Computed values

| crystal | system | theory | remark | result |
|---|---|---|---|---|
| zinc-blende Si<sub>0.5</sub>Ge<sub>0.5</sub> | Ni dopant on a Si site (Ni<sub>Si</sub>), an ordered alloy, charge -2, spin 1, about C3v symmetry, nucleus: Ge with 1 Ni at 2.33 Å and 3 Si at 2.39 to 2.41 Å, 2.33 Å from the atom with the most spin, mean of 3 alike | hybrid DFT (HSE06) | - | N↑ − N↓ in the atom's Voronoi cell 0.080 electrons; site-projected net spin of s character (PAW sphere) 0.017 electrons; p contribution to the site's PAW-sphere spin magnetisation 0.022 electrons; d contribution to the site's PAW-sphere spin magnetisation 0.001 electrons |
| gas-phase ion-pair formation e⁻ + Ru(vtms)(CO)3 → Ru(CO)3⁻ + SiMe3(vinyl)⁺ + e⁻ | vtms: vinyltrimethylsilane | r2SCAN-D4//ωB97X-D3(BJ) | not checked against measurements | minimum energy thermochemically required for the reaction at 0 K 8.55 eV |
| step MoO* → Mo* + O* on the Si-terminated Mo<sub>3</sub>Si(110) surface with a Si precoverage of 14.8 nm⁻² | slab cell with a surface area of 1.35 nm² | harmonic transition-state theory on optB88-vdW//rev-vdW-DF2 | the same calculation in rev-vdW-DF2 missed its lab check on clean surfaces' barriers; the surface itself rearranges; an adsorbed state may be short-lived; the layer has a lower arrangement that the search missed; the barrier may be too high, as the path starts above the reactants' lowest state; the saddle has no imaginary mode on a rigid slab; a lower path, on which other bonds change too, may exist | log10 k<sub>fwd</sub> (s⁻¹) at 200 °C 5.1; log10 k<sub>fwd</sub> (s⁻¹) at 300 °C 6.4; log10 k<sub>fwd</sub> (s⁻¹) at 400 °C 7.4 |
| silicon | Cl–As defect pair (Cl<sub>i</sub>–As<sub>Si</sub>), N↑ − N↓ equivalent to 0 μB at q = +2 and 1 μB at q = +1 | HSE06 + one-dimensional multiphonon theory | one charge is never the lowest (negative U); the pair isn't bound at some charges; from an extrapolated curve; such values missed their lab check badly, and real capture can be far faster | hole capture cross-section σ<sub>p</sub> at room temperature via direct multiphonon emission, defect charge q = +1 before capture 1.9e-18 cm²; hole capture cross-section σ<sub>p</sub> at 150 K via direct multiphonon emission, defect charge q = +1 before capture 1.5e-19 cm²; hole capture cross-section σ<sub>p</sub> at 450 K via direct multiphonon emission, defect charge q = +1 before capture 5.6e-18 cm²; hole trapping coefficient at room temperature via direct multiphonon emission, trap charge state +1 prior to capture 2.9e-11 cm³/s; activation energy of the hole capture cross section near 300 K for charge state +1 0.08 eV |